monoclinic Mg$_3$S$_2$Se (Cm) by LDA → ΔE vs. Cc order 2.656 meV atom⁻¹
monoclinic AlGaSSe$_2$ (Cm), Cm ordered phase, 71% dissimilar pairs by optB86b-vdW (remark: doubtful: it includes the strain energy of another functional's geometry) → ΔE vs. Cc order 0.003 meV atom⁻¹